{"compound": "monoclinic Sb3Se4", "space_group": "#12", "system": "sheet, 1-layer-thick film", "method": "r²SCAN+D3(BJ)", "remark": "doubtful: the reference from which the result counts may be unsound", "cleaving energy [J/m²]": 0.27}